Calculated properties

Ti₃NbO₈ (C222, No. 21) | MACE-MPA-0 (machine-learned potential) | lowest ω_opt(Γ) (< 0 if imaginary) 67.11 1/cm
nickel monosilicide (Pmmn, No. 59) | DFT-LDA | lowest ω_opt(Γ) (< 0 if imaginary) 180.7 1/cm
Mg₄PI₅ (P6̄2m, No. 189) | DFT (PBE) | lowest ω_opt(Γ) (< 0 if imaginary) -129.8 1/cm | mean electronic dielectric constant ε_∞ 4.519 | directionally averaged long-wavelength refractive index 2.126
GaInO₃ II, biaxial ε_∥ = +1%, (0001) plane | DFT (PBEsol) | lowest ω_opt(Γ) (< 0 if imaginary) 82.91 1/cm | mean electronic dielectric constant ε_∞ 4.601 | directionally averaged long-wavelength refractive index 2.145
cadmium oxide, nanosheet | PBE+D3(BJ) | lowest ω_opt(Γ) (< 0 if imaginary) 71.49 1/cm
AlInCu₂O₄ (P2/m, No. 10) | MACE-MPA-0 (machine-learned potential) | lowest ω_opt(Γ) (< 0 if imaginary) 91.01 1/cm
BiSbTe₂ (P3m1, No. 156), biaxial ε_∥ = -2.4%, (0001) plane | PBE+D3(BJ) | lowest ω_opt(Γ) (< 0 if imaginary) 21.01 1/cm
strontium titanate (P4mm, No. 99) | DFT (PBEsol) | lowest ω_opt(Γ) (< 0 if imaginary) -32.72 1/cm | mean electronic dielectric constant ε_∞ 6.261 | directionally averaged long-wavelength refractive index 2.502 | birefringence (n_e − n_o) -0.032 [expt.: SrTiO3 (cubic, Pm-3m): refractive index = 2.38 (at 656.3 nm); SrTiO3 (perovskite, Pm-3m): electronic permittivity = 5.2; SrTiO3 (phase not stated): size of the birefringence = 0.0024 (single crystal, fully 18O-substituted, approximate low-temperature maximum, under 1.40 kV/cm along [110], rotating analyzer)]
InSc₂BN₄ (Cmmm, No. 65) | DFT (PBE) | lowest ω_opt(Γ) (< 0 if imaginary) -630.6 1/cm
BiY₂O₂ (I4/mmm, No. 139), biaxial ε_∥ = +0.75%, (001) plane | DFT-LDA | lowest ω_opt(Γ) (< 0 if imaginary) 62.25 1/cm
chalcopyrite ZnGeAs2 (I-42d), +1.5% uniaxial strain along [001] | DFT (PBE) | lowest ω_opt(Γ) (< 0 if imaginary) 66.72 1/cm
ordered Si₀.₅Ge₀.₅ (P2₁/m, No. 11), biaxial ε_∥ = -2.4%, (001) plane | CHGNet 0.3.0 (machine-learned potential) | lowest ω_opt(Γ) (< 0 if imaginary) 32.31 1/cm
YScAl2N4 (Pmm2) | PET-OMAD-S (machine-learned potential) | lowest ω_opt(Γ) (< 0 if imaginary) -169.0 1/cm
Zr3MoN2 (Imm2) | MACE-MPA-0 (machine-learned potential) | lowest ω_opt(Γ) (< 0 if imaginary) 97.15 1/cm
SnGeS₂Se₂ (Pm, No. 6), +1.6% strain applied along the [001] axis | DFT-LDA | lowest ω_opt(Γ) (< 0 if imaginary) 75.67 1/cm
Ga₂Sc₂SiO₈ (C2/m, No. 12) | MACE-MPA-0 (machine-learned potential) | lowest ω_opt(Γ) (< 0 if imaginary) -59.41 1/cm